Computed values

compound	symmetry	case	functional	result
BaCs2Te2	Ibam	on the lattice of Cs2PbTe2	HSE06	average nearest-neighbour interatomic distance 3.440 Å; average nearest-neighbor distance at the 4-coordinate Ba site 3.289 Å
Ga3In3PAs5	R3	+1% uniaxial strain along [0001], other dimensions held	r2SCAN	average nearest-neighbour interatomic distance 2.500 Å; minimum first-shell distance around P 2.443 Å; longest P–neighbour distance in the first coordination sphere 2.598 Å
PtAgCuAl	Pmmm	+1.6% biaxial strain in the (001) plane, other dimensions held	r2SCAN	average nearest-neighbour interatomic distance 2.680 Å; minimum first-shell distance around Ag 2.680 Å; longest Ag–neighbour distance in the first coordination sphere 2.871 Å
PdIrLa	Imma	+4.5% biaxial strain in the (001) plane, other dimensions held	r2SCAN	average nearest-neighbour interatomic distance 2.938 Å; minimum first-shell distance around La 3.207 Å; longest La–neighbour distance in the first coordination sphere 3.521 Å
HgZn3Se2Te2	Amm2	on the lattice of Cd3HgSe2Te2	HSE06	average nearest-neighbour interatomic distance 2.695 Å; average nearest-neighbor distance at the 4-coordinate Zn site 2.728 Å
PdTiSi2	P4/mmm	+2% biaxial strain in the (001) plane, other dimensions held	r2SCAN	average nearest-neighbour interatomic distance 2.695 Å; minimum first-shell distance around Ti 2.695 Å; longest Ti–neighbour distance in the first coordination sphere 2.871 Å
VGaO4	Pnc2	on the lattice of GaNbO4	r2SCAN	average nearest-neighbour interatomic distance 1.830 Å; average nearest-neighbor distance at the 6-coordinate V site 1.958 Å
MnLiAs	P4/nmm	+1% biaxial strain in the (100) plane, other dimensions held	PBEsol	average nearest-neighbour interatomic distance 2.525 Å; minimum first-shell distance around Mn 2.478 Å; longest Mn–neighbour distance in the first coordination sphere 2.483 Å